Simulation summary

When Sr5MgS6 (space group C2/m, monoclinic) (+2.4% uniaxial strain along [010]) is calculated with HSE06, the largest Mg–ligand distance in the first coordination shell is 2.851 angstrom and the average lateral strain is -0.591 %. We ran r²SCAN on MgCdSSe (space group Pmm2) (at 1 GPa) and found that its largest Mg–ligand distance in the first coordination shell is 2.543 angstrom and its ΔV/V is -1.711 %.